| Crystal | Symmetry | Method | Result |
|---|---|---|---|
| Zr3Pd4Cu2 | C2/m | r²SCAN | average QTAIM atomic volume of Zr 13.3 Å3; average QTAIM atomic volume of Pd 19.7 Å3; average QTAIM atomic volume of Cu 15.2 Å3 |
| ordered K0.5Na0.5TlCl4 | I-4 | r2SCAN+rVV10 | ΔE(VB1–VB2) 0.00 eV |
| MgPdPtAl | F-43m | r²SCAN | G 40.0 GPa; Young's modulus 110 GPa; Poisson's ratio 0.38; ρ 9.90 g/cm3; hydrostatic bulk modulus 153 GPa; universal elastic anisotropy index 4.8 |
| Li2MnNpCl8 | P2/m | r2SCAN+U+rVV10 | DOS effective mass m_d* of the conduction band 11 m0; N_C (300 K) 9e+20 cm⁻³; spacing of the two lowest conduction bands in the spin channel of the CBM 0.03 eV; hole effective mass m_p* 6.6 m0; hole density-of-states effective mass 7.6 m0; effective valence band density of states (300 K) 5.3e+20 cm⁻³ |